Calculated properties

- hafnon (hafnium orthosilicate), B_{Hf} center: r2SCAN with HSE06 band edges + a polaron self-interaction correction (remark: the host's gap may be too narrow; the carriers probably lie mostly on the host's atoms; this method missed its lab check) transition level above valence band (0/-1) 1.89 eV, transition level below conduction band (0/-1) 5.35 eV